r2SCAN meta-GGA predicts that Si(Ni) in LaNiO₃ (R-3c) (on 1 of 8 sublattice sites) (remark: doubtful) has a DOS spin polarization near E_F of 64.42 %.
DFT (PBEsol) predicts that a (11-20) slab of CsEuS₂ (R-3m) (4.1-Å-thick slab) has an ionization energy of 4.31 eV.
PET-OMAD-S (machine-learned potential) gives ordered Pb₂SnTe₁.₅Se₁.₅ (C2/m) a V/N of 30.1 Å³ per atom.
r2SCAN+rVV10 gives a (001) slab of MgMnF₄ (C2/c) (3.6-Å-thick slab) an ionization energy of 6.46 eV.
r2SCAN meta-GGA predicts that a (110) slab of AgCu₅ (P4/mmm) (7.5-Å-thick slab) has a workfunction of 4.51 eV.
r2SCAN+D3(BJ) predicts that O(F) (site 2 of 3) in FrY₂F₇ (Cmmm) (on 1 of 21 sublattice sites) has a net magnetic moment of the simulation cell (spin only) of 1 Bohr magnetons and a largest atomic spin magnetic moment of 0.895 Bohr magnetons.
DFT-LDA gives Sc₃RuCoAlGa₃ (P-6) a density of states N(E) averaged over approximately E_F ± 0.4 eV of 0.596 states/eV per atom.
r2SCAN-L predicts that V(Te)⁰ (site 3 of 4) in Pt₅PdTe₁₂ (C2/m) (36-atom simulation cell, with respect to the elemental phases) (remark: doubtful: it includes the strain energy of another functional's geometry) has an E_f of 1.46 eV.
r2SCAN meta-GGA predicts that Cu(Ni) (site 1 of 3) in TaNi₇ (P-6m2) (on 1 of 21 sublattice sites) has a ΔE_sub of -0.11 eV.
PET-OMat-S (machine-learned potential) predicts that Co₃Ni₃Cu₁₀ (Cmmm) has a bulk modulus B of 159 GPa.
r2SCAN meta-GGA gives a (100) slab of Cd₂HgS₂Te (I-4m2) (4.3-Å-thick slab) an ionization energy of 5.56 eV.
PET-OMat-S (machine-learned potential) predicts that TaCo₂B₄ (Immm) has a G_H of 176.0 GPa, a polycrystalline Young's modulus (Hill) of 440.0 GPa, a ν (Hill average) of 0.250, an isotropic aggregate V_P of 7.441 km s⁻¹, a polycrystalline shear wave velocity of 4.296 km s⁻¹ and an elastic-constant Debye temperature T_D of 695.6 K.
vdW-DF3-opt2 gives Ti₃Nb₂W₂N₇ (P3m1) a density of states N(E) averaged over approximately E_F ± 0.4 eV of 0.380 states/eV per atom.
PET-OMAD-S (machine-learned potential) predicts that a (101) slab of Ag₃Cu₇ (P4/mmm) (11.2-Å-thick slab) has a specific surface energy of 1.60 J m⁻².
r2SCAN meta-GGA predicts that V(Ni)⁰ (5-fold site) in Ni₅Ge₃ (P6₃/mcm) (32-atom simulation cell, Ni-rich chemical potentials) has an E_f of 0.28 eV.
r2SCAN meta-GGA predicts that Y₂TaBiO₈ (I-4m2) has a V/N of 15.1 Å³ per atom.
MACE-MPA-0 (machine-learned potential) gives V(Nb)⁰ (next to 12 Fe, 1 Nb and 3 Y) in YNb₃Fe₈ (P3m1) (36-atom simulation cell, with respect to the elemental phases) an E_f of 0.85 eV.
r2SCAN+rVV10 gives a (100) slab of CaCoSb₂ (P4/nmm) (8.5-Å-thick slab) (remark: doubtful: it includes the strain energy of another functional's geometry) a specific surface energy of 0.84 J m⁻².
r2SCAN meta-GGA predicts that NiPt₃Si₄ (Pm) has a bulk modulus B of 188 GPa.
HSE06 hybrid DFT gives V(Ge)⁰ (site 1 of 7) in Sn₂Ge₇C₃ (Cm) (48-atom simulation cell) a density of states N(E) averaged over approximately E_F ± 0.4 eV of 0.135 states/eV per atom.
BEEF-vdW predicts that C(O) in La₂Sc₄Ge₃O₂ (I4/mmm) (on 1 of 6 sublattice sites) has a density of states N(E) averaged over approximately E_F ± 0.4 eV of 0.549 states/eV per atom.
r2SCAN meta-GGA gives a (110) slab of GaNbO₄ (Pnc2) (8.5-Å-thick slab) an electron affinity of 5.05 eV.
DFT (PBEsol) gives Zr₄PtZn (C2/m) a calculated energy band gap of 0.00 eV.
PET-MAD-S 1.6 (machine-learned potential) predicts that V(Se)⁰ (next to 2 Bi and 1 In) in Bi₂InSe₄I (C2/m) (24-atom simulation cell, with respect to the elemental phases) has an E_f of 2.04 eV.
r2SCAN meta-GGA gives Ga(Sn) in Al₂SnO₅ (Cmcm) (on 1 of 6 sublattice sites) a unit-cell parameter a of 3.607 Å, a cell length b of 9.570 Å, a length of lattice vector c of 10.04 Å, a mean dopant-site bond length (CN = 6) of 2.070 Å and a relative change in mean atomic volume of -1.042 %.
PBEsol0 gives Ga(P)⁰ (site 2 of 2) in Ga₄NP₂As (Pm) (32-atom simulation cell) (remark: doubtful) a calculated largest eigenvalue gap in the neighborhood of the Fermi level of 1.050 eV and a calculated energy gap between occupied and unoccupied states of 1.050 eV.
r2SCAN+SOC predicts that a neutral Mo-on-W antisite (next to 8 W) in TaW5Mo2 (I4/mmm) (32-atom cell, from the pure elements) has an E_f of 0.03 eV.
r2SCAN meta-GGA gives Ir(Co) (site 1 of 2) in LaYCo₂ (C2) (on 1 of 14 sublattice sites) a unit-cell parameter a of 4.118 Å, a cell length b of 10.64 Å, a length of lattice vector c of 3.924 Å, a mean dopant-site bond length (CN = 2) of 2.487 Å and a relative change in mean atomic volume of 0.810 %.
r2SCAN meta-GGA gives a (100) slab of Mg₃MnO₄ (I4/mmm) (10.6-Å-thick slab) (remark: not the ground state) a net magnetization of 0.62 μ_B/atom.
r2SCAN+D3(BJ)-ATM gives a (100) slab of Ag₂CuInS₄ (I-4) (5.6-Å-thick slab) an ionization energy of 5.57 eV.
PBEsol+DMFT gives Sc₂CrF₈ (C2/m) a largest long-lived d-shell local moment in the paramagnetic state of 3.938 Bohr magnetons and an instantaneous d-shell moment (maximum over sites) of 3.963 Bohr magnetons.
r2SCAN meta-GGA gives N(O) (3-fold site) in Na₂CoSnO₄ (P2/m) (on 1 of 16 sublattice sites) a net magnetic moment of the simulation cell (spin only) of 13 Bohr magnetons and a largest atomic spin magnetic moment of 2.726 Bohr magnetons.